First-principles data

BaTiTe3 in #156 by HSE06 (remark: doubtful) → calculated band gap 0.71 eV
Ir5Al6 in #71 by HSE06 → calculated band gap 0.00 eV
RuNi3Ge2Si2 in Amm2, +2% uniaxial strain along [010] by SG4 → calculated band gap 0.00 eV
Li4SiGeS6 in #8, +3% biaxial strain in the (001) plane, other dimensions held by RS-DDH → calculated band gap 2.94 eV